According to PBEsol, neutral v(Ge) (site 3 of 4) in orthorhombic Ge8 Si7 Sn1 [Amm2] (32 atoms per supercell, pure elements as reference) has an energy of formation of 2.32 eV.